First-principles data

Calculations on Mg2MoSe3 (P1, triclinic) with r2SCAN+rVV10 yield a magnetization M of 0.00 μB per atom. With DFT (r2SCAN), we obtain for Sr2Sc2O5 (C2/m, monoclinic) an average volume per atom of 14.7 Å³/atom. With r2SCAN+U, we obtain for InAl2TiO6 (P-1, triclinic) a theoretical energy gap of 1.44 eV. With r2SCAN+rVV10, we obtain for Sn2OS3 (I4_1/acd, tetragonal) a magnetization M of 0.00 μB per atom.